{"formula": "C11H8BrN3O", "sg": "No. 2", "case": "pressurized to 3 GPa", "xc": "HSE06+D3", "largest Br–ligand distance in the first coordination shell [Å]": 1.874, "volume change [%]": -14.98}
{"formula": "SeBr3", "sg": "No. 8", "case": "pressurized to 3 GPa", "xc": "HSE06+D3", "largest Br–ligand distance in the first coordination shell [Å]": 2.684, "volume change [%]": -19.90}
{"formula": "C26H12Br4GaS14", "sg": "No. 11", "case": "+0.8% biaxial strain parallel to (001)", "xc": "r2SCAN+D3(BJ)", "largest Br–ligand distance in the first coordination shell [Å]": 2.343}
{"formula": "PdSBr", "sg": "No. 12", "case": "-1.5% biaxial strain parallel to (001)", "xc": "r2SCAN+rVV10", "largest Br–ligand distance in the first coordination shell [Å]": 2.502, "out-of-plane strain ε⊥ for the (001) orientation [%]": 1.527}